[LC-ωPBE-D3(BJ)/SMD//B3LYP-D4] H₂F₃⁻-mediated Si–N bond breaking in the Si(OH)₃-N(SiH₃)₂ cluster model of silicon nitride in water, with 3 extra explicit water molecules and 1 M etchant, via an associative route (remark: this method missed its lab check): Gibbs free energy of the reactant complex relative to the separated reactants at 25 °C = 15.4 kJ/mol, Gibbs free energy of the first transition state (Si-F bond formation) relative to the separated reactants at 25 °C = 57.4 kJ/mol, Gibbs free energy of the first intermediate (adduct) relative to the separated reactants at 25 °C = 46.9 kJ/mol, ΔG‡(TS2, H transfer) measured from the separated reactants at 25 °C = 59.3 kJ/mol, G_rel of intermediate 2 (adduct, 25 °C, reference: reactants at infinite separation) = 21.5 kJ/mol, relative Gibbs energy of TS3 (Si-N scission, 25 °C, separated reactants = 0) = 24.8 kJ/mol
[r2SCAN-D4/SMD//B3LYP-D4] aqueous cleavage of the Si-N bond of Si(OSi(OH)3)(OH)2-NHSiH3 (a cluster model of nitride with silica on it) by HF with H3O⁺, 3 additional explicit water molecules, 1 M preassociated etchant, associative pathway (remark: this method missed its lab check): Gibbs free energy of the reactant complex relative to the separated reactants at 25 °C = 10.9 kJ/mol, Gibbs free energy of the first transition state (Si-F bond formation) relative to the separated reactants at 25 °C = 22.8 kJ/mol, G(adduct intermediate) − G(separated reactants) at 25 °C = -21.4 kJ/mol, relative free energy of TS2 at 25 °C (Si-N cleavage, separated reactants taken as zero) = -6.1 kJ/mol, Gibbs free energy change from the separated reactants to the product complex at 25 °C = -73.5 kJ/mol
[PBE0-D3(BJ)/SMD//B3LYP-D4] Si–N bond scission by water in the aqueous phase for silicon oxynitride modeled as the Si(OSiH₃)₂(OH)-NHSiH₃ cluster, 3 additional explicit water molecules, pure water, associative mechanism (remark: this method missed its lab check): Gibbs free energy of the reactant complex relative to the separated reactants at 25 °C = 7.6 kJ/mol, Gibbs free energy of the first transition state (Si-O bond formation) relative to the separated reactants at 25 °C = 53.1 kJ/mol, Gibbs free energy of the first intermediate (adduct) relative to the separated reactants at 25 °C = 51.2 kJ/mol, G_rel of intermediate 2 (adduct, 25 °C, reference: reactants at infinite separation) = 76.5 kJ/mol, Gibbs energy of the third reaction intermediate (adduct) minus the summed Gibbs energies of the individual reactants at 25 °C = 25.9 kJ/mol, Gibbs free energy change from the separated reactants to the product complex at 25 °C = -20.2 kJ/mol
[PBE0-D3(BJ)/SMD//B3LYP-D4] aqueous oxidation of the Si-Si bond of SiH3-SiH3 (a cluster model of silicon) by HO2⁻, explicit solvation by 3 extra waters, 1 molar etchant, oxidation in more than one elementary step (remark: this method missed its lab check): Gibbs free energy of the reactant complex relative to the separated reactants at 25 °C = 29.4 kJ/mol, Gibbs free energy of the first transition state (Si-O bond formation) relative to the separated reactants at 25 °C = 34.4 kJ/mol, G_rel (intermediate, scissile bond intact, 25 °C, zero at separated reactants) = 23.4 kJ/mol, G(TS2) − G(separated reactants) at 25 °C (TS2: Si–O formation, Si–Si and O–O cleavage) = 45.0 kJ/mol, Gibbs free energy change from the separated reactants to the product complex at 25 °C = -484.5 kJ/mol
[ωB97M-V/SMD//B3LYP-D4] the aqueous cleavage of the Si-C bond of Si(OH)3-CH2OH (a cluster model of a low-k film, as made or after a plasma) by OH⁻, 3 further explicit waters, etchant at 1 mol/L, associative path (remark: this method missed its lab check): Gibbs free energy of the reactant complex relative to the separated reactants at 25 °C = -7.3 kJ/mol, Gibbs free energy of the first transition state (Si-O bond formation) relative to the separated reactants at 25 °C = 37.5 kJ/mol, G(adduct intermediate) − G(separated reactants) at 25 °C = 7.2 kJ/mol, Gibbs free energy of TS2 (Si–C bond cleavage with H transfer) relative to the separated reactants at 25 °C = 103.0 kJ/mol, Gibbs free energy change from the separated reactants to the product complex at 25 °C = -122.9 kJ/mol
[r2SCAN-D4/SMD//B3LYP-D4] aqueous cleavage of the Ga-O bond of Ga(OH)2(H2O)-OIn(OH)2(H2O) (a cluster model of an oxide of In, Ga, Zn or Sn, such as IGZO or ITO) by oxalic acid, explicit solvation by 3 further H2O, 1 mol dm⁻³ etchant, mechanism in which the metal first coordinates the new ligand (remark: this method missed its lab check; includes the metal's uptake of water; the metal may hold too few waters; forms with a further bridge, which can be much lower, were left out): Gibbs free energy of the reactant complex relative to the separated reactants at 25 °C = -20.3 kJ/mol, Gibbs free energy of the first transition state (Ga-O bond formation) relative to the separated reactants at 25 °C = 22.4 kJ/mol, ΔG for forming the first intermediate, with the bond unbroken and a new non-water ligand on the metal, from the separate reactants at 25 °C = -61.8 kJ/mol, ΔG(TS2, 2 H transfers) vs. separated reactants at 25 °C = -38.3 kJ/mol, G(INT2) − G(separated reactants) at 25 °C (bond intact, new non-aqua ligand on the metal) = -29.7 kJ/mol, relative Gibbs energy of TS3 (Ga-O scission, 25 °C, separated reactants = 0) = -15.7 kJ/mol
[ωB97M-V/C-PCM//B3LYP-D4] aqueous cleavage of the Si-C bond of Si(OH)3-CH2OH (a cluster model of a low-k film, as made or after a plasma) by HF, with 3 extra explicit water molecules and 1 M etchant, via an associative route (remark: this method missed its lab check): Gibbs free energy of the reactant complex relative to the separated reactants at 25 °C = 25.6 kJ/mol, Gibbs activation energy ΔG‡ of TS1 measured from the separate reactants (3 H transfers with formation of the Si-F bond, 25 °C) = 72.5 kJ/mol, G(adduct intermediate) − G(separated reactants) at 25 °C = 15.3 kJ/mol, ΔG(25 °C) for separated reactants → TS2 (4 H transfers accompanying Si–C cleavage) = 156.2 kJ/mol, Gibbs free energy change from the separated reactants to the product complex at 25 °C = -120.9 kJ/mol
[ωB97M-V/SMD//B3LYP-D4] Si–N bond-breaking reaction between HCl and Si(NHSiH₃)₂(OH)-NHSiH₃ (silicon nitride in the cluster approximation) under aqueous conditions, 3 additional explicit water molecules, 1 M preassociated etchant, associative pathway (remark: this method missed its lab check): Gibbs free energy of the reactant complex relative to the separated reactants at 25 °C = 3.6 kJ/mol, Gibbs free energy of the first transition state (Si-Cl bond formation) relative to the separated reactants at 25 °C = 37.7 kJ/mol, G(adduct intermediate) − G(separated reactants) at 25 °C = 32.9 kJ/mol, relative free energy of TS2 at 25 °C (Si-N cleavage, separated reactants taken as zero) = 42.3 kJ/mol, Gibbs free energy change from the separated reactants to the product complex at 25 °C = 15.6 kJ/mol
[PBE0-D3(BJ)/SMD//B3LYP-D4] the aqueous cleavage of the Hf-O bond of HfF3-OSi(OH)3 (a cluster model of a silicate of Hf) by H3PO4, 3 further explicit waters, etchant at 1 mol/L, a path on which the metal first binds the new group (remark: this method missed its lab check; includes the metal's uptake of water; the metal may hold too few waters; forms with a further bridge, which can be much lower, were left out): Gibbs free energy of the reactant complex relative to the separated reactants at 25 °C = -72.4 kJ/mol, ΔG for forming the first intermediate, with the bond unbroken and a new non-water ligand on the metal, from the separate reactants at 25 °C = -37.5 kJ/mol, G(INT2) − G(separated reactants) at 25 °C (bond intact, new non-aqua ligand on the metal) = -92.9 kJ/mol, ΔG(TS3, H transfer) vs. separated reactants at 25 °C = -76.3 kJ/mol, free-energy change from the separated reactants to the third intermediate at 25 °C (scissile bond intact, incoming non-water group coordinated to the metal) = -79.9 kJ/mol, Gibbs free energy change from the separated reactants to the product complex at 25 °C = -89.3 kJ/mol
[ωB97M-V/C-PCM//B3LYP-D4] hydrolytic cleavage of Ge–H by liquid water in the Ge(SiH₃)₂(OH)–H cluster representing SiGe, extra explicit H2O: 3, medium: pure water, mechanism: direct with no adduct (remark: this method missed its lab check): Gibbs free energy of the reactant complex relative to the separated reactants at 25 °C = 15.8 kJ/mol, ΔG(separated reactants → TS) at 25 °C for Ge–H rupture accompanied by Ge–O formation and 2 H transfers = 166.6 kJ/mol, Gibbs free energy change from the separated reactants to the product complex at 25 °C = 7.3 kJ/mol
[ωB97M-V/SMD//B3LYP-D4] aqueous cleavage of the Si-O bond of Si(CH3)3-OSi(OH)3 (a cluster model of a silylated oxide or low-k film) by H2SO4, with 3 extra waters treated explicitly, 1 mol L⁻¹ preassembled etchant, direct pathway involving no adduct (remark: this method missed its lab check): Gibbs free energy of the reactant complex relative to the separated reactants at 25 °C = 18.1 kJ/mol, transition-state free energy relative to infinitely separated reactants at 25 °C (new Si–O bond forms as old Si–O bond breaks, with 2 H transfers) = 95.0 kJ/mol, Gibbs free energy change from the separated reactants to the product complex at 25 °C = 24.2 kJ/mol
[r2SCAN-D4/SMD//B3LYP-D4] aqueous Hf–N bond scission via acid hydrolysis with H₃O⁺ in a Hf(OH)₃-NH₂ cluster representing the oxidized surface of hafnium nitride, with 3 extra water molecules treated explicitly, 1 mol L⁻¹ etchant, via hydrolysis (remark: this method missed its lab check; includes the metal's uptake of water; the metal may hold too few waters): Gibbs free energy of the reactant complex relative to the separated reactants at 25 °C = -135.2 kJ/mol, transition-state Gibbs energy with respect to the separated reactants (Hf–N scission, 25 °C) = -89.1 kJ/mol, Gibbs free energy change from the separated reactants to the product complex at 25 °C = -132.7 kJ/mol
[PBE0-D3(BJ)/SMD//B3LYP-D4] the aqueous oxidation of the Si-H bond of SiH3-H by HO2⁻, 3 further explicit waters, etchant at 1 mol/L, multistep oxidation (remark: this method missed its lab check): Gibbs free energy of the reactant complex relative to the separated reactants at 25 °C = 13.8 kJ/mol, Gibbs free energy of the first transition state (Si-O bond formation) relative to the separated reactants at 25 °C = 34.8 kJ/mol, G(adduct intermediate) − G(separated reactants) at 25 °C = 21.1 kJ/mol, ΔG(TS2) vs. separated reactants (O–H formation, Si–H and O–O scission, H transfer, 25 °C) = 67.0 kJ/mol, Gibbs free energy change from the separated reactants to the product complex at 25 °C = -416.3 kJ/mol
[r2SCAN-D4/SMD//B3LYP-D4] the aqueous cleavage of the Mo-O bond of MoO2(OH)-OMoO2OH (a cluster model of MoO3) by H3PO4, 3 further explicit waters, etchant at 1 mol/L, a path on which the metal first binds the new group (remark: this method missed its lab check; includes the metal's uptake of water; the metal may hold too few waters; forms with a further bridge, which can be much lower, were left out): Gibbs free energy of the reactant complex relative to the separated reactants at 25 °C = -17.7 kJ/mol, Gibbs free energy of the first transition state (Mo-O bond formation) relative to the separated reactants at 25 °C = -1.6 kJ/mol, ΔG of the intermediate vs. separated reactants (bond intact, new ligand other than H2O on the metal, 25 °C) = -3.6 kJ/mol, relative free energy of TS2 at 25 °C (Mo-O cleavage, separated reactants taken as zero) = 8.5 kJ/mol, Gibbs free energy change from the separated reactants to the product complex at 25 °C = -1.9 kJ/mol
[r2SCAN-D4/SMD//B3LYP-D4] the aqueous cleavage of the Si-N bond of Si(NH2)2(OH)-NHSiH3 (a cluster model of silicon nitride) by water (helped by H3PO4), 3 further explicit waters, etchant at 1 mol/L, associative path (remark: this method missed its lab check): Gibbs free energy of the reactant complex relative to the separated reactants at 25 °C = -19.2 kJ/mol, Gibbs free energy of the first intermediate (adduct) relative to the separated reactants at 25 °C = -49.7 kJ/mol, ΔG(TS2, 2 H transfers) vs. separated reactants at 25 °C = -41.0 kJ/mol, G_rel of intermediate 2 (adduct, 25 °C, reference: reactants at infinite separation) = -66.1 kJ/mol, free-energy change at 25 °C on going from the isolated reactants to the third transition state (formation of the Si-O bond) = -28.7 kJ/mol, Gibbs energy of the third reaction intermediate (adduct) minus the summed Gibbs energies of the individual reactants at 25 °C = -42.8 kJ/mol
[ωB97M-V/SMD//B3LYP-D4] water attack on cluster-modeled SiGe (GeH(SiH₃)(OH)-SiH₃) with Ge-Si bond rupture in aqueous solution, extra explicit H2O: 3, medium: pure water, mechanism: direct with no adduct (remark: this method missed its lab check): Gibbs free energy of the reactant complex relative to the separated reactants at 25 °C = 13.8 kJ/mol, Gibbs free energy of the transition state (Ge–O formation, Ge–Si cleavage and H transfer) relative to the separated reactants at 25 °C = 166.6 kJ/mol, Gibbs free energy change from the separated reactants to the product complex at 25 °C = -5.3 kJ/mol
[ωB97M-V/C-PCM//B3LYP-D4] aqueous oxidation of the Si-Si bond of Si(GeH3)(SiH3)(OH)-SiH3 (a cluster model of SiGe) by HO2⁻, explicit solvation by 3 extra waters, 1 molar etchant, oxidation in more than one elementary step (remark: this method missed its lab check): Gibbs free energy of the reactant complex relative to the separated reactants at 25 °C = -19.1 kJ/mol, Gibbs free energy of the first transition state (Si-O bond formation) relative to the separated reactants at 25 °C = 8.2 kJ/mol, G(adduct intermediate) − G(separated reactants) at 25 °C = -18.6 kJ/mol, G(TS2) − G(separated reactants) for Si–O bond making, Si–Si and O–O bond breaking and H transfer at 25 °C = 3.8 kJ/mol, Gibbs free energy change from the separated reactants to the product complex at 25 °C = -540.6 kJ/mol
[DLPNO-CCSD(T)/CBS//B3LYP-D4 plus ωB97M-V/SMD solvation] the aqueous cleavage of the Si-Si bond of SiH3-SiH3 (a cluster model of silicon) by F⁻ with NH4⁺, 3 further explicit waters, etchant at 1 mol/L, its parts already together, associative path (remark: this method missed its lab check): Gibbs free energy of the reactant complex relative to the separated reactants at 25 °C = 32.6 kJ/mol, Gibbs free energy of the first transition state (Si-F bond formation) relative to the separated reactants at 25 °C = 76.8 kJ/mol, Gibbs free energy of the first intermediate (adduct) relative to the separated reactants at 25 °C = 67.8 kJ/mol, ΔG(IM2) relative to isolated reactants (bond cleaved, new group on central atom, T = 25 °C) = 96.4 kJ/mol, Gibbs free energy change ΔG from the free reactants to the 3rd intermediate (bond broken, central atom bearing a new group) at 25 °C = 97.2 kJ/mol, ΔG(TS4) vs. separated reactants (H transfer, 25 °C) = 100.3 kJ/mol
[ωB97M-V/SMD//B3LYP-D4] the aqueous cleavage of the Si-O bond of Si(OSiH3)2(NH2)-OSiH3 (a cluster model of silicon oxynitride) by HF, 3 further explicit waters, etchant at 1 mol/L, associative path (remark: this method missed its lab check): Gibbs free energy of the reactant complex relative to the separated reactants at 25 °C = 22.7 kJ/mol, Gibbs free energy of the first transition state (Si-F bond formation) relative to the separated reactants at 25 °C = 27.2 kJ/mol, Gibbs free energy of the first intermediate (adduct) relative to the separated reactants at 25 °C = -28.9 kJ/mol, Gibbs free energy of TS2 (Si–O bond formation) relative to the separated reactants at 25 °C = -6.3 kJ/mol, G_rel of intermediate 2 (adduct, 25 °C, reference: reactants at infinite separation) = -17.3 kJ/mol, free energy of the third transition state (3 hydrogen transfers) relative to the isolated reactants at 25 °C = 17.4 kJ/mol
[r2SCAN-D4/SMD//B3LYP-D4] H₃O⁺-promoted acid hydrolysis of the Si–N bond at the Si(NH₂)₂-NH unit of the silicon nitride model ring Si(NH₂)₂NH(SiH₂NH) in water, with 3 extra explicit water molecules and 1 M etchant, via an associative route (remark: this method missed its lab check): Gibbs free energy of the reactant complex relative to the separated reactants at 25 °C = -13.4 kJ/mol, Gibbs free energy of the first transition state (Si-O bond formation) relative to the separated reactants at 25 °C = 1.9 kJ/mol, Gibbs free energy of the first intermediate (adduct) relative to the separated reactants at 25 °C = -20.1 kJ/mol, G_rel of intermediate 2 (adduct, 25 °C, reference: reactants at infinite separation) = -22.3 kJ/mol, Gibbs energy of the third reaction intermediate (adduct) minus the summed Gibbs energies of the individual reactants at 25 °C = -70.6 kJ/mol, G_rel of the 4th TS (2 hydrogen transfers, 25 °C, zero at separated reactants) = -60.0 kJ/mol
[PBE0-D3(BJ)/SMD//B3LYP-D4] the aqueous cleavage of the Si-Si bond of SiH2(OH)-SiH2PH2 (a cluster model of phosphorus-doped silicon) by HF, 3 further explicit waters, etchant at 1 mol/L, associative path (remark: this method missed its lab check): Gibbs free energy of the reactant complex relative to the separated reactants at 25 °C = 17.7 kJ/mol, Gibbs free energy of the first transition state (Si-F bond formation and H transfer) relative to the separated reactants at 25 °C = 61.2 kJ/mol, G(adduct intermediate) − G(separated reactants) at 25 °C = 50.9 kJ/mol, ΔG(TS2) vs. separated reactants (Si–Si cleavage, 2 H transfers, 25 °C) = 85.1 kJ/mol, Gibbs free energy change from the separated reactants to the product complex at 25 °C = -75.4 kJ/mol
[LC-ωPBE-D3(BJ)/SMD//B3LYP-D4] aqueous-phase reaction of HF, aided by H₃O⁺, with the silicon nitride model compound Si(NH₂)₃-NHSiF₃ to break the Si–N bond, 3 additional explicit water molecules, 1 M preassociated etchant, associative pathway (remark: this method missed its lab check): Gibbs free energy of the reactant complex relative to the separated reactants at 25 °C = -22.5 kJ/mol, Gibbs free energy of the first transition state (Si-O bond formation and H transfer) relative to the separated reactants at 25 °C = -4.5 kJ/mol, Gibbs free energy of the first intermediate (adduct) relative to the separated reactants at 25 °C = -42.0 kJ/mol, G_rel of intermediate 2 (adduct, 25 °C, reference: reactants at infinite separation) = -86.6 kJ/mol, ΔG(TS3, H transfer) vs. separated reactants at 25 °C = -80.4 kJ/mol, Gibbs energy of the third reaction intermediate (adduct) minus the summed Gibbs energies of the individual reactants at 25 °C = -84.4 kJ/mol
[r2SCAN-D4/SMD//B3LYP-D4] H₃PO₄-induced splitting of GaCl₂(H₂O)-NH₂ (GaN model cluster) at its Ga–N bond under aqueous conditions, explicit solvation by 3 further H2O, 1 mol dm⁻³ etchant, mechanism in which the metal first coordinates the new ligand (remark: this method missed its lab check; includes the metal's uptake of water; the metal may hold too few waters): Gibbs free energy of the reactant complex relative to the separated reactants at 25 °C = 12.6 kJ/mol, ΔG of the intermediate vs. separated reactants (bond intact, new ligand other than H2O on the metal, 25 °C) = -12.5 kJ/mol, relative free energy of TS2 at 25 °C (Ga-N cleavage, separated reactants taken as zero) = 43.4 kJ/mol, Gibbs free energy change from the separated reactants to the product complex at 25 °C = -23.8 kJ/mol
[r2SCAN-D4/SMD//B3LYP-D4] aqueous cleavage of the Si-O bond of Si(CH3)2-O in the ring Si(CH3)2O(SiH2O)2 (a cluster model of a low-k organosilicate) by acid hydrolysis with H3O⁺, with 3 extra water molecules treated explicitly, 1 mol L⁻¹ etchant, direct pathway involving no adduct (remark: this method missed its lab check; probably too high, as the hydronium must stay beside the bond): Gibbs free energy of the reactant complex relative to the separated reactants at 25 °C = 33.3 kJ/mol, transition-state free energy relative to infinitely separated reactants at 25 °C (new Si–O bond forms as old Si–O bond breaks, with 2 H transfers) = 99.3 kJ/mol, Gibbs free energy change from the separated reactants to the product complex at 25 °C = 35.8 kJ/mol